At the HSE06 hybrid DFT level, Ca2NbO4 (#139) (remark: without LO-TO splitting) shows a maximum zone-center phonon frequency (no LO-TO splitting) of 689 cm⁻¹.
At the DFT (PBEsol) level, MgLa2HfO6 (#148) (remark: without LO-TO splitting) shows a maximum zone-center phonon frequency (no LO-TO splitting) of 715 cm⁻¹.
According to DFT (PBEsol), Ni3AuO (#221) (remark: without LO-TO splitting) has a maximum zone-center phonon frequency (no LO-TO splitting) of 527 cm⁻¹.
At the DFT (PBEsol) level, PuRh3 (#221) (biaxially strained by +3.6% in the (111) plane) (remark: without LO-TO splitting) shows a maximum zone-center phonon frequency (no LO-TO splitting) of 187 cm⁻¹.
At the MACE-MPA-0 (machine-learned potential) level, La2ZnPtO6 (#12) (remark: without LO-TO splitting) shows a maximum zone-center phonon frequency (no LO-TO splitting) of 594 cm⁻¹.
According to HSE06+D3(BJ), C8H12N4 (P-1) (at 1 GPa) (remark: without LO-TO splitting) has a maximum zone-center phonon frequency (no LO-TO splitting) of 3195 cm⁻¹.
At the DFT (PBEsol) level, Mg6Ir2Ag (P-3m1) (remark: without LO-TO splitting) shows a maximum zone-center phonon frequency (no LO-TO splitting) of 332 cm⁻¹.
At the DFT (PBEsol) level, Ti2PdAg (#225) (remark: without LO-TO splitting) shows a maximum zone-center phonon frequency (no LO-TO splitting) of 207 cm⁻¹.
At the PET-OMat-S (machine-learned potential) level, In2Sb2B3N7 (#44) (remark: without LO-TO splitting) shows a maximum zone-center phonon frequency (no LO-TO splitting) of 936 cm⁻¹.
At the HSE06+D3 level, Si2H2Cl4 (#14) (3 GPa) (remark: without LO-TO splitting) shows a maximum zone-center phonon frequency (no LO-TO splitting) of 2337 cm⁻¹.
At the EAM (force field) level, Co3Ni5 (#25) (remark: without LO-TO splitting) shows a maximum zone-center phonon frequency (no LO-TO splitting) of 314 cm⁻¹.
At the SevenNet-0 (machine-learned potential) level, CsSrH3 (Pm-3m) (remark: without LO-TO splitting) shows a maximum zone-center phonon frequency (no LO-TO splitting) of 916 cm⁻¹.